Simulation summary

r²SCAN+rVV10 run on LiSr3OsO6 (R-3c) finished: magnetic moment = 0.00 μB per atom
r2SCAN run on ScFe2Si2 (I4/mmm) finished: magnetic moment = 0.97 μB per atom
r2SCAN run on Mn6FeIr3 (Cmmm) (remark: the magnetic order is undecided) finished: magnetic moment = 0.00 μB per atom
r²SCAN+rVV10 run on NaNbN2 (R-3m) finished: magnetic moment = 0.00 μB per atom
r²SCAN+D4 run on C2H6SBr4 (P21/m) finished: magnetic moment = 0.00 μB per atom
r2SCAN run on NaTl2Bi (Fm-3m) finished: magnetic moment = 0.00 μB per atom
PBE run on KMo2F7 (P2/m) finished: magnetic moment = 0.00 μB per atom
r2SCAN run on Zr4TcB2As (P4/mbm) finished: magnetic moment = 0.00 μB per atom
HSE06 run on Ba3Er4O9 (R32) (remark: 4f moments left out) finished: magnetic moment = 0.00 μB per atom
r2SCAN run on RhAsS (Pca21) finished: magnetic moment = 0.00 μB per atom
r²SCAN+rVV10 run on CdI2-type SiS2 finished: magnetic moment = 0.00 μB per atom
r²SCAN+U run on Ni2(PO4)F (I41/amd) finished: magnetic moment = 0.00 μB per atom
r2SCAN run on RbPt2Al2 (I4/mmm) finished: magnetic moment = 0.00 μB per atom
r2SCAN run on SrAgGe3 (I4mm) finished: magnetic moment = 0.00 μB per atom
r2SCAN run on ZrAu4 (Pnma) finished: magnetic moment = 0.00 μB per atom
r2SCAN run on ThMg2 (P6/mmm) finished: magnetic moment = 0.00 μB per atom
PBE run on Heusler Co2NbGa finished: magnetic moment = 0.50 μB per atom; vs experiment: saturation moment per atom 0.347 μB (L2_1)
r2SCAN run on CuVO3 (Im-3) finished: magnetic moment = 0.00 μB per atom
r²SCAN+rVV10 run on Cu2AlBS4 (Pc) finished: magnetic moment = 0.00 μB per atom
r2SCAN run on CaNb3O6 (P6322) finished: magnetic moment = 0.00 μB per atom
r²SCAN+rVV10 run on Sn2SeBr2 (R-3m) finished: magnetic moment = 0.00 μB per atom
r2SCAN run on RbNiCrF6 (Imma) (remark: the magnetic order is undecided) finished: magnetic moment = 0.11 μB per atom
r2SCAN run on NaAlGe (P4/nmm) finished: magnetic moment = 0.00 μB per atom
r²SCAN+rVV10 run on La10Ru4I5 (Pm) finished: magnetic moment = 0.00 μB per atom